r2SCAN meta-GGA predicts that Zr3GeO8 [No. 121] (uniaxial strain ε = -0.8% along [001]) has a total energy per atom referenced to zero strain of 0.750 meV atom⁻¹ and a σ (uniaxial, tension positive) of -2.420 GPa.
r2SCAN meta-GGA predicts that UMo2 [No. 63] has an average volume per atom of 18.3 Å3/atom.
DFT (PBEsol) gives MnFe3B4 [No. 8] a net magnetization of 0.66 Bohr magnetons per atom.
MACE-MPA-0 (machine-learned potential) gives Sn7Se5Te2 [No. 166] ([0001], [1-100] shear strain component = +1.12%) a total energy per atom referenced to zero strain of 0.381 meV atom⁻¹ and a τ of 0.376 GPa.
PET-MAD-S 1.6 (machine-learned potential) gives Mg3PdGa2Al3 [No. 189] an elastic stiffness coefficient c44 of 38.13 GPa, a VRH Poisson's ratio of 0.314, a polycrystalline P-wave velocity of 5.094 km s⁻¹, a vt (polycrystal) of 2.650 km s⁻¹ and a ΘD (elastic) of 338.8 K.
r2SCAN+rVV10 gives CdTeMoO6 [No. 113] (uniaxial strain ε = +3% along [110]) an average transverse strain of -0.847 %.
PBEsol+DMFT predicts that Zn7CuO8 [No. 123] ((110) in-plane biaxial strain of -2%) has a largest screened d-shell local moment in the paramagnetic phase of 0.915 Bohr magnetons and a max. d-shell μ_inst of 0.959 Bohr magnetons.
r2SCAN meta-GGA gives NiAl3 [Pmmm] (+1.6% biaxial strain in the (001) plane) (remark: doubtful) a total energy per atom referenced to zero strain of 2.640 meV atom⁻¹.
SOGGA gives Co2Pt3Ni2 [I4mm] (+2.4% uniaxial strain along [110]) a calculated energy gap of 0.00 eV.
DFT (PBEsol) gives Fe4Co4SiGe3 [No. 8] a density of 8.694 g/cc, a mean distance to the closest neighbouring atom of 2.357 angstrom, a lattice constant a of 9.813 angstrom, a b-axis length of 7.650 angstrom, a cell parameter along the c axis of 8.690 angstrom and a conventional unit-cell parameter β of 124.3 degrees.
DFT (PBEsol) gives V5Al2C3 [No. 166] a calculated energy gap of 0.00 eV.
DFT-LDA gives Cs3RbSe2 [No. 72] (remark: doubtful) a harmonic average of the effective mass of holes over crystal directions of 2.550 mₑ.